First-principles data

a wurtzite ZnO(0001) film sandwiched between two Ta(110) electrodes under short-circuit boundary conditions (8 cation planes thick, bcc Ta strained to fit the film, single domain) was studied in r²SCAN+rVV10 (remark: not checked against measurements; an electrode reconstructed; an interface reacted; a band edge is near the Fermi level in r2SCAN+rVV10, so carriers may spill into the film), where its normal component of the zero-field polarization for the geometry of the film's central layers, measured from the centrosymmetric layered hexagonal structure equals 87.2 μC/cm2 and its electric flux density at the center of the film equals 88.7 μC/cm2.
near-interface Hf_Si in the HfO₂/Si(001) system (2.7 Å into the Si from interface 2, the lower (001) face of Si against HfO2, at a site bonded to 4 Si) was studied in r2SCAN meta-GGA (remark: one site in one model; shallow levels aren't counted), where its charge state stable for all Fermi levels in the Si band gap equals 0.00 e.